Calculated properties

CH3N(CH)NH2* dissociation into CH3NCH* and NH2* on Ni(111) was studied in r2SCAN+rVV10//rev-vdW-DF2 (remark: not checked against measurements), where its ΔE of reaction with adsorbates at infinite separation equals -1.59 eV. Within PBEsol + non-self-consistent spin-orbit coupling on rescaled r2SCAN geometries, a free-standing (001) slab, 0.59 nm thick, of niobium arsenide in I4_1md (asymmetric slab of 4 atomic layers, ordered N adlayer (8.3 atoms/nm²) on the Nb-terminated top surface, 300 K, transport along the lower-conductivity in-plane <100> direction) (remark: not checked against measurements) is found to have a width-normalized ballistic conductance of 5.25 G₀/nm, a specific ballistic conductance Gb/A of 0.697 ×10¹⁵ S/m², a ballistic conductance per area normalized to the bulk value of 15.0 and a σ/σ_bulk in the constant relaxation time approximation with τ = τ_bulk of 9.05. A Hf atom (in C6H20Hf2N3O3; bonded to 3 O, and to 2 O of the surface) of the adsorbed product of the step Hf-O-H* + Hf(NMe2)4 → Hf-O-Hf(NMe2)3* + HNMe2 (earlier: HfCl4 binds at O-H and loses Cl as HCl, then H2O replaces the grafted group's Cl with OH, releasing HCl (three times)) on α-cristobalite SiO2(101) with 4.9 single silanols per nm² (coverage 0.61 per nm²) was studied in PBEsol ΔSCF on r2SCAN+rVV10 geometries (remark: its lab check passed, but had no case like this; its calibration, in a metal, may not carry over; the product may have lower forms; less sure, as electrons probably drifted into a level that the hole pulls down; less sure for a transition metal in a compound), where its binding energy Eb of the hafnium 4f7/2 level with respect to the vacuum level of the surface without adsorbates (calibrated to one measured line) equals 22.06 eV. Within r²SCAN, a carbon monovacancy complexed with a fluorine-for-carbon substitution in 4H-silicon carbide (4H polytype, charge +3, C1 symmetry, atom: the defect's F, with 2 Si as neighbours) is found to have an Einstein wavenumber ν̃_E in the stiffest direction with the remaining atoms held fixed of 312 1/cm, a ν̃_E (intermediate-stiffness axis, all other atoms fixed) of 258 1/cm and an Einstein-oscillator wavenumber ν̃_E for one atom vibrating along its axis of smallest force constant in an otherwise rigid lattice of 203 1/cm.